Relaxed structures from a DFT study of Ga on Hf's site next to N on O's site in HfZrO4 (Pc); polar orthorhombic phase, Hf and Zr in alternate (001) planes, on the O site with 2 Hf and 1 Zr at a mean 2.11 Å

They can include metastable forms, forms that only their symmetry keeps from distorting, and reference structures, such as a clean host or a free molecule. Many lattices were held, and may come from another functional. Learned potentials proposed many of the starting structures, and made any amorphous part.

A supercell with the defect (1 Ga, 23 Hf, 1 N, 95 O and 24 Zr atoms, charge -1, net moment 1 μB), relaxed in HSE06:
144
Lattice="-5.2731 -10.1022 5.0861 -5.25 5.0511 -10.1482 5.2808 -5.0511 -10.1641" pbc="T T T"
Zr -0.119 -1.146 -17.816
O -1.398 -4.869 -16.489
O -1.378 0.187 -16.525
O -0.704 -2.193 -15.966
Hf -2.433 -6.229 -15.219
Hf 0.193 -3.864 -15.237
Hf -2.422 -1.174 -15.243
Ga -4.954 -8.858 -15.063
O -3.809 -5.23 -13.959
O -1.173 -4.862 -13.963
O -3.806 -0.185 -13.967
O -1.178 0.178 -13.988
O -1.909 -7.223 -13.419
O -4.551 -2.876 -13.425
O 0.705 -2.864 -13.443
O -1.922 -2.175 -13.436
O -4.532 -7.919 -13.344
Zr -2.761 -8.912 -12.671
Zr -5.406 -6.245 -12.662
Zr -0.144 -6.237 -12.689
Zr -2.772 -3.864 -12.685
Zr 2.484 -3.888 -12.706
Zr -0.141 -1.179 -12.699
Zr -2.788 1.192 -12.691
O 3.699 -5.039 -11.559
O -4.025 -10.292 -11.396
O -1.394 -9.928 -11.403
O -4.04 -5.231 -11.397
O 1.159 -5.211 -11.413
O -1.428 -4.873 -11.405
O -4.035 -0.178 -11.409
O -1.406 0.182 -11.425
O -0.719 -7.257 -10.874
O 1.947 -2.861 -10.882
O -3.348 -2.847 -10.879
O -5.975 -2.201 -10.86
O -0.709 -2.199 -10.892
O -3.348 2.21 -10.88
O -3.333 -7.912 -10.845
O -5.967 -7.239 -10.832
Hf 0.196 -8.929 -10.152
Hf 2.821 -6.221 -10.167
Hf -2.442 -1.174 -10.157
Hf -2.439 -11.283 -10.146
Hf -5.062 -8.924 -10.143
Hf -2.441 -6.231 -10.138
Hf -5.08 -3.881 -10.133
Hf 0.179 -3.872 -10.149
Hf -5.074 1.175 -10.142
O 4.125 -4.852 -8.988
O -3.814 -10.283 -8.879
O -1.184 -9.926 -8.886
O -3.812 -5.229 -8.878
O 1.454 -5.224 -8.897
O -6.446 -4.878 -8.872
O -1.178 -4.878 -8.886
O -3.813 -0.182 -8.887
O -6.446 0.181 -8.878
O -1.187 0.177 -8.906
O 0.72 -7.913 -8.359
O 0.719 -2.866 -8.366
O -1.914 -2.188 -8.371
O -4.547 2.188 -8.355
O -1.915 -12.29 -8.348
O -4.55 -7.931 -8.332
O -7.186 -7.233 -8.332
O -1.919 -7.234 -8.338
O 3.353 -7.215 -8.348
O -4.549 -2.87 -8.343
O -7.187 -2.181 -8.328
Zr -0.143 -11.321 -7.623
Zr -2.771 -8.929 -7.596
Zr 2.493 -8.904 -7.614
Zr -5.419 -6.242 -7.596
Zr -0.141 -6.236 -7.605
Zr -2.777 -3.863 -7.602
Zr 2.507 -3.867 -7.637
Zr -5.415 -1.19 -7.597
Zr -0.144 -1.184 -7.621
Zr -2.783 1.188 -7.612
Zr -8.088 -3.855 -7.545
O -1.405 0.173 -6.359
O -4.049 -10.283 -6.328
O 1.209 -10.297 -6.332
O -1.409 -9.963 -6.32
O -9.366 -5.183 -6.271
O -4.042 -5.234 -6.326
O 1.233 -5.231 -6.339
O -6.683 -4.876 -6.32
O -1.407 -4.877 -6.332
O -4.045 -0.172 -6.336
N -0.696 -12.461 -5.765
O -3.345 -7.91 -5.791
O 1.912 -7.908 -5.802
O -0.719 -7.266 -5.807
O -5.988 -7.247 -5.785
O -3.35 -2.852 -5.807
O 1.926 -2.863 -5.791
O -8.574 -2.841 -5.757
O -5.965 -2.192 -5.783
O -0.717 -2.209 -5.83
O -3.344 2.19 -5.789
Hf -5.085 -8.92 -5.072
Hf 0.183 -8.937 -5.071
Hf -7.741 -6.206 -5.057
Hf -2.443 -6.229 -5.068
Hf -5.079 -3.874 -5.062
Hf 0.194 -3.862 -5.064
Hf -2.436 -1.179 -5.075
Hf -2.449 -11.299 -5.043
O -1.184 0.18 -3.851
O -3.836 -10.275 -3.801
O -1.188 -9.929 -3.807
O -9.066 -5.219 -3.767
O -3.815 -5.228 -3.806
O -6.449 -4.87 -3.799
O -1.181 -4.893 -3.815
O -3.828 -0.194 -3.816
O -4.563 -7.921 -3.272
O -7.198 -7.227 -3.264
O -1.924 -7.242 -3.278
O -4.562 -2.874 -3.27
O 0.699 -2.869 -3.272
O -1.917 -2.213 -3.324
O -1.96 -12.241 -3.195
Zr -2.784 -8.923 -2.53
Zr -5.421 -6.24 -2.526
Zr -0.153 -6.244 -2.529
Zr -2.777 -3.859 -2.531
Zr -0.163 -1.147 -2.488
O -1.424 -4.888 -1.256
O -4.044 -10.293 -1.245
O -1.42 -9.913 -1.242
O -4.054 -5.237 -1.248
O -3.355 -7.901 -0.742
O -5.996 -7.26 -0.722
O -3.371 -2.848 -0.738
O -0.738 -2.239 -0.722
Hf -2.457 -11.277 0.023
Hf -5.081 -8.932 0.001
Hf -2.459 -6.237 0.017
O -3.834 -10.283 1.295
O -3.818 -5.212 1.269
O -4.543 -7.901 1.749
